At the HSE06 level, Cd2Al2O5 (space group Cc) shows a calculated smallest direct gap of 2.87 eV and a calculated band gap including spin-orbit coupling of 2.84 eV.